compound	symmetry	theory	formation energy [eV per atom]	lab value
Al2KPS6	I4cm	r2SCAN	-1.04	-
EuN2Nb	Fd-3m	r2SCAN	-1.32	-
pyrite-type MgTe2	Pa-3	rev-vdW-DF2	-0.60	-
Cl2CuF2Na2	I4/mmm	r²SCAN+rVV10	-2.01	-
AuCuPt3S4	P21	PBEsol	-0.32	-
Al4C4Th	I4/m	LDA	-0.25	-
CO3Rb2	P21/c	r2SCAN	-1.89	formation enthalpy -269.6 kcal/mol (298 K)
Li2NiGa3	P-3m1	r2SCAN	-0.29	-